Q: What does r²SCAN+SOC give for NbW5Ta2 (I4/mmm) (on the lattice of NbW5Mo2)?
A: The density of states within about 0.2 eV of the Fermi level is 0.431 states/eV per atom.

Q: What does HSEsol give for SrCuAsF (P4/nmm)?
A: The density of states within about 0.2 eV of the Fermi level is 0.285 states/eV per atom.

Task: estimate the WC result for AgGeP (R3m).
Answer: density of states within about 0.2 eV of the Fermi level 0.327 states/eV per atom and mean Fermi velocity 6.405 10⁵ m/s

Q: What does PBEsol give for TiMoRu3Ni3 (P4mm)?
A: The density of states within about 0.2 eV of the Fermi level is 0.778 states/eV per atom, the shear modulus (Hill average) is 123.2 GPa, the Young's modulus (Hill average) is 319.1 GPa, the elastic constant C11 is 375.9 GPa, the elastic constant C12 is 193.8 GPa and the elastic constant C13 is 209.2 GPa.

Q: What does OFR2 give for NiCu3Al2 (P-3m1)?
A: The density of states within about 0.2 eV of the Fermi level is 0.512 states/eV per atom.

Task: estimate the HSE06 result for Co2HfGa (P4/mmm) (-1.5% biaxial strain in the (001) plane).
Answer: density of states within about 0.2 eV of the Fermi level 0.296 states/eV per atom, mean Fermi velocity 5.363 10⁵ m/s, energy relative to the unstrained cell 6.352 meV/atom and mean in-plane stress, positive in tension -5.254 GPa

Task: estimate the vdW-DF-cx result for Ti2Ge (I4/mmm).
Answer: density of states within about 0.2 eV of the Fermi level 0.971 states/eV per atom

Q: What does LDA give for Co2C (dicobalt carbide) (Pnnm)?
A: The density of states within about 0.2 eV of the Fermi level is 0.946 states/eV per atom.

Task: estimate the rVV10 result for ZrTi2S2Se4 (C2/m).
Answer: density of states within about 0.2 eV of the Fermi level 0.198 states/eV per atom

Q: What does HSE06 give for CaRu2C2 (Fddd)?
A: The density of states within about 0.2 eV of the Fermi level is 0.117 states/eV per atom.

Task: estimate the r2SCAN result for Nb5In (P4/mmm).
Answer: density of states within about 0.2 eV of the Fermi level 0.766 states/eV per atom

Task: estimate the LDA result for SnTiGe2Te2 (P4mm) (+2.4% uniaxial strain along [001]).
Answer: density of states within about 0.2 eV of the Fermi level 0.453 states/eV per atom, energy relative to the unstrained cell 2.277 meV/atom and uniaxial stress, positive in tension 1.248 GPa

Q: What does BEEF-vdW give for TaHfVN3 (P-6)?
A: The density of states within about 0.2 eV of the Fermi level is 0.349 states/eV per atom.

Task: estimate the PBEsol result for LaPt4Ag (P-6m2).
Answer: density of states within about 0.2 eV of the Fermi level 0.708 states/eV per atom, shear modulus (Hill average) 69.58 GPa, Young's modulus (Hill average) 184.9 GPa, elastic constant C11 276.9 GPa, elastic constant C12 134.9 GPa and elastic constant C13 122.9 GPa

Task: estimate the HSE06 result for Ti2W (I4/mmm).
Answer: density of states within about 0.2 eV of the Fermi level 1.120 states/eV per atom and mean Fermi velocity 3.346 10⁵ m/s

Task: estimate the PBEsol result for MgSc3Cu2 (P4/mmm) (on the lattice of MgSc3Ru2).
Answer: density of states within about 0.2 eV of the Fermi level 0.734 states/eV per atom, Drude plasma energy (mean over directions) 3.909 eV, Drude plasma energy (in the basal plane) 4.197 eV, Drude plasma energy (along c) 3.258 eV, resistivity times mean free path, ρλ (mean over directions) 13.55 10⁻¹⁶ Ω m² and resistivity times mean free path, ρλ (in the basal plane) 12.21 10⁻¹⁶ Ω m²

Q: What does HSE06 give for Fe2Co (I4/mmm) (at 4 GPa)?
A: The density of states within about 0.2 eV of the Fermi level is 0.258 states/eV per atom, the spin polarisation near the Fermi level is -12.31 % and the largest spin moment on one atom is 3.177 μB.

Task: estimate the r2SCAN result for FePd2Cu (P4/mmm).
Answer: density of states within about 0.2 eV of the Fermi level 0.574 states/eV per atom, mean Fermi velocity 5.037 10⁵ m/s, spin polarisation near the Fermi level -56.70 % and largest spin moment on one atom 3.364 μB

Task: estimate the PBEsol result for CuPt4 (I4/m).
Answer: density of states within about 0.2 eV of the Fermi level 1.262 states/eV per atom

Task: estimate the r2SCAN result for LuCoPO (P4/nmm) (+1.5% biaxial strain in the (001) plane, other dimensions held).
Answer: density of states within about 0.2 eV of the Fermi level 0.213 states/eV per atom, spin polarisation near the Fermi level 31.46 %, largest spin moment on one atom 0.580 μB, energy relative to the unstrained cell 6.317 meV/atom and mean in-plane stress, positive in tension 4.764 GPa

Task: estimate the LAK result for beta-ZrSi (Cmcm).
Answer: density of states within about 0.2 eV of the Fermi level 0.268 states/eV per atom

Task: estimate the HSE06 result for CeTaSbO (P4/nmm).
Answer: density of states within about 0.2 eV of the Fermi level 0.298 states/eV per atom, spin polarisation near the Fermi level 65.22 % and largest spin moment on one atom 0.900 μB

Task: estimate the HSE06 result for MgBeSbH (P3m1).
Answer: density of states within about 0.2 eV of the Fermi level 0.096 states/eV per atom

Q: What does LDA give for Mo2Ru3Ni (P3m1)?
A: The density of states within about 0.2 eV of the Fermi level is 1.066 states/eV per atom.